Simulation summary

Within HSE06, Cs4HgP2 [R-3m] is found to have a calculated E_gap of 1.48 eV.
alpha-CsHF2 [I4/mcm] was studied in HSE06, where its calculated E_gap equals 8.62 eV.
Within r²SCAN+U, Zn3FeO4 [Cm] is found to have a calculated E_gap of 0.05 eV.
Within r²SCAN+rVV10, ZnInGaS4 [P2_1/m] is found to have a calculated E_gap of 2.32 eV.